Simulation summary

HfTi3N4Cl4 in Cmm2 by PET-OMAD-S+D3(BJ) (machine-learned potential) → volume per atom 16 A^3/atom
TiWGe2Si2 in F222, (110) surface, 8.2 Å film by PBEsol → work function 4.3 eV
In2Ga3BAl2P8 in Pm by PBEsol → volume per atom 20 A^3/atom
trigonal ordered VS1.5Te0.5 in P3m1, no. 156, neutral S-on-Te antisite (S(Te)), 24-atom cell by LDA → DOS near EF (about ±0.4 eV) 0.633 states/eV per atom, DOS spin polarization near EF -19.26 %, total spin magnetic moment of the cell 5.818 Bohr magnetons, highest spin magnetic moment among all atomic sites 0.979 Bohr magnetons
monoclinic TiSnSe4 in P2/m, no. 10, two-dimensional crystal, 1 layer by vdW-DF2 → DOS near EF (about ±0.2 eV) 0.261 states/eV per atom
KNa2Cl3 in Immm by r2SCAN+D3(BJ) → volume per atom 25 A^3/atom
monoclinic ordered W0.5Mo0.5O2 in Cm, no. 8, two-dimensional crystal, 1 layer by HSEsol → theoretical min. direct gap 2.534 eV
rhombohedral ordered Zr0.5Ti0.5C in R-3m, no. 166, substitutional Hf impurity at the Zr site (HfZr), 1 in 7 by PBEsol (remark: doubtful: it includes the strain energy of another functional's geometry) → substitution energy E_sub -0.2 eV